Simulation summary

compound; case; theory; remark; result
interstitial H2O (molecular or as 2 OH) in a-In-Ga-Zn-O with In:Ga:Zn = 5:1:3; at a site beside a void where it rests at charge 0 as two hydroxyls, with O bonded to In at 2.15 Å, In at 2.31 Å, and O bonded to Zn at 2.25 Å, In at 2.35 Å, In at 2.42 Å, Fermi level at the conduction band minimum, against water vapour; DFT-HSE06; "a learned potential made the glass; not checked against measurements, and a related check on crystals missed; without dispersion; one site in one model; includes a lasting rearrangement of the glass"; E_form, charge state 0 -1.04 eV
reaction NiCp2* → Ni(cyclo[CCHCHCHCH])(Cp)* + H* on Ni/Si-terminated NiSi(111) precovered with 2.6 Si per nm²; slab area 1.54 × 10⁻¹⁴ cm² per cell; optB88-vdW//rev-vdW-DF2; the same calculation in rev-vdW-DF2 missed its lab check on clean surfaces' barriers; "ETS − EIS, with the adsorbed reactant as initial state 1.13 eV; apparent activation barrier, referenced to the gas-phase reactant -0.48 eV; coverage-induced shift of the transition-state energy from its clean-surface value, both relative to the gas phase 0.43 eV"
bare Ru(0001) surface; "reaction C4H10N* + H2O → BuNH2 + OH* at a full inhibitor layer of butylamine (bound by BuNH2 → C4H10N* + ½ H2; 2.5 per nm²), 1.57 nm² supercell, gas pressure 10 Pa"; transition-state theory on r²SCAN+rVV10; "this method missed its lab check on layers' densities and losses; a higher saddle may lie on the way; the loss may only thin the layer"; "log10 of the net turnover frequency in s⁻¹ at 150 °C, neglecting competing reactions -0.6; log10 of the net turnover frequency in s⁻¹ at 250 °C, neglecting competing reactions -0.3; log10 of the net turnover frequency in s⁻¹ at 350 °C, neglecting competing reactions -0.1; log10 of the net turnover frequency in s⁻¹ at 450 °C, neglecting competing reactions 0.0"
non-crystalline InGaZnO4; "O atom (bonded to 1 In, 1 Ga and 2 Zn; 3.30 Å from the defect) at interstitial H (charge +1; as a hydroxyl; nearest metals In at 2.6 Å, In at 2.7 Å, Ga at 3.0 Å, Ga at 3.0 Å and Zn at 3.4 Å)"; DFT-r2SCAN; "not checked against measurements; a learned potential made the glass; without the cell's charged background, about 0.2 eV higher per unit of positive charge; with the core hole its sign may differ"; "O 1s BE shift (initial state only) vs. mean O BE of the defect-free film 0.26 eV; change in the atom's initial-state O 1s binding energy on introducing the defect 0.05 eV"
hydroxylated (110) face of rutile SnO2 with 4.7 terminal OH and 4.7 bridging OH per nm²; "reaction O-H* + O-GaMe2* → (O)2GaMe* + CH4 (later ligand exchange; following O-H* + GaMe3 → O-GaMe2* + CH4; the grafted Ga is bonded to one O and one OH of the surface), slab model with a 1.29 nm² lateral cell"; HSE06-D3(BJ)//r²SCAN+rVV10; "r2SCAN+rVV10 missed its lab check on barriers; other bonds change too; sensitive to the slab's thickness"; "forward activation energy 1.36 eV; activation energy of the reverse reaction starting from the adsorbed products 0.64 eV"
Σ7 (321)[-111] symmetric tilt grain boundary in bcc W; uniaxial strain along the GB normal at 0 K with no lateral strain, 60-site bicrystal supercell, shortest dimension 5.5 Å, 13 Å between GBs, E_cut = 450 eV, zero strain at the clean bicrystal length, positive in tension; DFT-PBEsol; not fully relaxed; normal component of stress at 12% extension 16.7 GPa
B4 zinc oxide; nitrogen substitutional on oxygen paired with the oxygen vacancy (N_{O}–V_{O}), charge +2, spin 1/2, about Cs symmetry, nucleus: Zn with 1 N at 1.88 Å and 2 O at 1.89 Å, 1.88 Å from the atom with the most spin; DD-PBE0 on HSE06 geometries; -; "⁶⁷Zn electric quadrupole coupling e²qQ/h 67.8 MHz; spin-up minus spin-down electron count in the atom's Voronoi cell 0.012 electrons"
H segregated to the coincidence interface between Ru(0001) and N-terminated TaN(0001) in the WC structure; A = 1.01 nm² per solute, coincidence lattice of 16:13 surface meshes, azimuthal rotation 13.9°, TaN strained by 2.2% and 2.2%; DFT-PBEsol; "not checked against measurements; an idealized interface, with no sites tried inside the TaN"; min E_seg vs. interstitial solute in bulk Ru (E_seg < 0: segregation favored) 0.02 eV